Computed values

r2SCAN meta-GGA gives Sc3Ir2Ag (space group P4/mmm) a real part of the dielectric function at 633 nm of -6.0 and an absorptive part ε_2 of the complex permittivity for 633 nm light of 12.